4H-silicon carbide, (Mg_Si + Fᵢ) complex, at the h site of Si, total magnetic moment 1 μ_B for q = -2 and 0 μ_B for q = -3 / hybrid DFT (HSE06) (remark: one charge is never the lowest (negative U); the pair isn't bound at some charges; from an extrapolated curve; such barriers missed their lab check, and real ones can be far lower) / classical capture barrier from the configuration-coordinate curves (hole capture at charge -3): 1.65 eV
palladium [Fm3̄m, #225], point defect Iᵢ, in 1 bar HI + 1 bar H₂, provided no compound precipitates / r2SCAN+rVV10 on rescaled r2SCAN geometries (remark: not checked against measurements; run without spin, though r2SCAN would give the crystal moments; the small cell strains the interstitial, raising its energy) / log10 of the solubility in I atoms per host atom (100 °C): -62.1 / log10 of the solubility in I atoms per host atom (400 °C): -36.5 / log10 of the solubility in I atoms per host atom (800 °C): -24.5